Relaxed structures from a DFT study of the etch step (*N)2(*NH)Si(NH2) + HI(g) → (*N)2(*NH)SiI + NH3(g) (HI replacing NH2) on β-Si3N4(0001) with 6.0 NH2 and 6.0 NH per nm²

They can include metastable forms and reference structures, such as a clean host or a free molecule. Learned potentials proposed many of the starting structures, and made any amorphous part.

A slab (H46IN69Si45), relaxed in r2SCAN+rVV10 with the first 60 atoms held:
161
Lattice="13.1581 0 0 -6.5791 11.3953 0 0 0 25" pbc="T T F"
H 10.907 0.976 6
H 6.859 1.361 6
H 1.971 1.461 6
H 4.328 4.775 6
H 0.28 5.159 6
H 8.55 5.26 6
H -2.251 8.573 6
H 6.859 8.958 6
H 1.971 9.058 6
H 4.546 1.866 6.36
H -0.657 2.727 6.36
H 9.269 3.005 6.359
H -2.033 5.664 6.36
H 5.922 6.525 6.36
H 2.689 6.803 6.359
H 4.546 9.463 6.36
H -0.657 10.323 6.36
H -3.89 10.602 6.359
N 8.772 0 7.197
Si 10.487 0.212 7.197
Si 7.731 1.379 7.197
Si 1.52 2.207 7.197
N -0.203 2.392 7.197
N 4.609 2.426 7.197
N 8.752 2.779 7.197
N 2.193 3.798 7.197
Si 3.908 4.011 7.197
Si 1.152 5.177 7.197
Si 8.099 6.006 7.197
N -1.97 6.225 7.197
N 6.376 6.191 7.197
N 2.173 6.577 7.197
N -4.386 7.597 7.197
Si -2.672 7.809 7.197
Si 7.731 8.975 7.197
Si 1.52 9.804 7.197
N -0.203 9.989 7.197
N 4.609 10.023 7.197
N -4.406 10.375 7.197
N 4.386 0 8.649
N 10.985 1.02 8.649
N 1.97 1.372 8.649
N 6.783 1.406 8.649
Si 5.059 1.591 8.649
Si -1.152 2.42 8.649
Si 9.251 3.586 8.649
N -2.193 3.799 8.649
N 4.406 4.818 8.649
N 0.203 5.205 8.649
N 8.549 5.171 8.649
Si -1.52 5.389 8.649
Si 5.427 6.218 8.649
Si 2.672 7.384 8.649
N 4.386 7.597 8.649
N -2.173 8.617 8.649
N 1.97 8.969 8.649
N 6.782 9.003 8.649
Si 5.059 9.188 8.649
Si -1.152 10.017 8.649
Si -3.908 11.183 8.649
N 8.771 0 10.135
Si 10.496 0.195 10.102
Si 7.743 1.389 10.084
Si 1.509 2.209 10.107
N -0.217 2.385 10.089
N 4.62 2.415 10.096
N 8.757 2.791 10.093
N 2.198 3.799 10.121
Si 3.914 4.002 10.103
Si 1.163 5.188 10.1
Si 8.084 6.009 10.101
N -1.959 6.213 10.09
N 6.359 6.189 10.096
N 2.183 6.593 10.096
N -4.385 7.596 10.121
Si -2.664 7.799 10.109
Si 7.739 8.985 10.103
Si 1.504 9.801 10.106
N -0.22 9.995 10.104
N 4.617 10.005 10.098
N -4.402 10.391 10.098
N 6.793 1.422 11.546
Si 5.061 1.577 11.545
Si -1.167 2.405 11.543
Si 9.255 3.617 11.542
N 0.225 5.207 11.55
Si -1.492 5.379 11.543
N 4.376 0.001 11.639
N 10.985 0.995 11.559
N 1.954 1.39 11.566
N -2.192 3.795 11.624
N 4.423 4.787 11.563
N 8.526 5.173 11.553
Si 5.423 6.201 11.564
Si 2.668 7.399 11.562
N -2.174 8.595 11.568
N 1.958 8.981 11.565
N 6.801 9.014 11.558
Si 5.083 9.175 11.559
Si -1.177 9.999 11.563
Si -3.925 11.207 11.56
N 4.389 7.59 11.654
Si 7.798 1.342 12.925
N -0.179 2.415 12.922
N 8.78 2.724 12.93
N -1.995 6.234 12.916
N 6.43 6.205 12.945
N 2.168 6.52 12.938
N 4.572 10.038 12.944
N -0.157 10.058 12.935
N -4.41 10.329 12.94
Si 10.506 0.215 13.031
Si 1.506 2.209 13.048
N 4.579 2.435 12.962
Si 3.89 4.024 13.027
Si 1.142 5.151 13.025
Si 8.131 6.014 13.023
Si -2.667 7.792 13.048
Si 7.733 8.958 13.026
Si 1.526 9.792 13.038
N -4.38 7.602 13.148
N 2.198 3.788 13.163
N 2.205 11.385 13.199
H 4.146 1.788 13.623
H 9.559 2.655 13.587
H -0.531 3.061 13.627
H -2.35 5.608 13.635
H 2.912 6.487 13.635
H 6.094 6.882 13.63
H 4.184 9.407 13.644
H -3.793 10.499 13.729
H -0.666 10.235 13.797
H 6.047 2.316 14.129
N 10.918 1.122 14.44
N 6.782 1.636 14.417
N 4.34 4.902 14.436
N 0.157 5.062 14.432
N 8.716 5.209 14.425
N 6.751 8.879 14.441
N 1.847 1.436 14.522
N -2.131 8.391 14.546
N 2.052 8.972 14.453
H 11.894 1.338 14.594
H 8.453 4.262 14.635
H 5.308 5.154 14.568
H -0.492 5.803 14.649
H 1.764 8.011 14.575
H 6.105 9.635 14.617
H 1.584 0.477 14.676
H -1.139 8.408 14.734
H 6.231 0.866 14.876
H -2.571 9.127 15.082
H 2.586 1.693 15.159
H 7.351 2.038 15.157
H 10.49 0.78 15.29
H 3.909 4.594 15.297
H 0.607 4.697 15.259
H 8.849 5.774 15.251
H 7.253 8.628 15.282
H 1.957 9.494 15.314
I 4.616 0.032 16.382
